{"compound": "amorphous InGaZnO4", "system": "In atom (bonded to 6 O; 3.35 Å from the defect) at an O vacancy holding one H (charge -1; as H on metal; the missing O was bonded to 2 Ga and 1 Zn; nearest metals Ga at 1.9 Å, Zn at 2.5 Å, Ga at 2.9 Å, Ga at 3.1 Å and In at 3.6 Å)", "method": "HSE06 on r²SCAN geometries", "remark": "such values missed their lab check, which had only other elements; a learned potential made the glass; metals trap two of the electrons, and in HSE06 such forms are almost never as stable as charge +1; includes a lasting rearrangement of the glass", "¹¹⁵In quadrupole coupling C_Q (eQV_zz/h) [MHz]": 222}